First-principles data

- SiO2 in I-42d, Li substituting for Si, 12.5% Li: HSE06 (remark: doubtful: the cell isn't fully relaxed) theoretical largest gap near E<sub>F</sub> 4.486 eV, theoretical highest occupied to lowest unoccupied eigenvalue gap 0.374 eV, total spin moment per cell 3 Bohr magnetons, largest atomic spin magnetic moment 0.568 Bohr magnetons; vs lab value: undoped SiO2 (phase not stated): band gap = 8.8 eV (approximate value)